* orthorhombic Pt4AlSnGe2 (110) surface in Cmc2_1, slab: large: BEEF-vdW, on RPBE's structures BEEF-vdW hydrogen adsorption energy E_ads -0.07 eV, BEEF-vdW-computed energy of adsorption for CO -0.57 eV, ΔE_H* − ΔE_CO* (BEEF-vdW) 0.50 eV
* tetragonal Zr4N5H (100) surface in I4: DFT-r2SCAN E_vac − E_F 1.82 eV
* orthorhombic HfSnO4 in P2_12_12: DFT-r2SCAN computed energy band gap 3.79 eV
* rhombohedral MoB6O12 in R-3: r2SCAN+rVV10 cell volume per atom 12.5 A^3/atom
* orthorhombic Zr3Ti2Si3 (011) surface in Pnma: DFT-r2SCAN E_vac − E_F 3.86 eV
* monoclinic Ba4Nb3F20 in Cc: DFT-r2SCAN computed energy band gap 0.44 eV
* tetragonal Rb2TeO2F4 in I4/mmm: derived from HSE06, and from the study of self-trapping (r2SCAN+rVV10, with the carrier's self-interaction removed), with any spin-orbit correction computed conduction band minimum relative to the small hole polaron level, with any spin-orbit correction to E_g 2.47 eV
* LiBC in P63/mmc: r2SCAN+rVV10 cell volume per atom 7.5 A^3/atom
* tetragonal Sc12AlSe16 in P-4m2: DFT-r2SCAN bulk elastic modulus 70 GPa
* monoclinic Li3CuCd6 in P2_1/m: r2SCAN+rVV10 cell volume per atom 17.8 A^3/atom
* trigonal SrBe11Se12 in P-31m: DFT-HSE06 ΔE_f -0.44 eV per atom
* rhombohedral MgSc8In22TcS48 in R3: DFT-r2SCAN (remark: the magnetic order is undecided) max. atomic moment 1.95 Bohr magnetons
* orthorhombic Ti4BeGe5Sb2 (001) surface in Amm2: DFT-r2SCAN surface energy per unit area 0.84 J/m^2
* rhombohedral Mg3NiTi4O12 (01-12) surface in R-3: DFT-r2SCAN IP 6.58 eV
* Na3CaOF3 in Pm-3m: DFT-r2SCAN cell volume per atom 12.7 A^3/atom
* orthorhombic Sc4As3Te in Cmmm: DFT-r2SCAN ΔE_f -1.54 eV per atom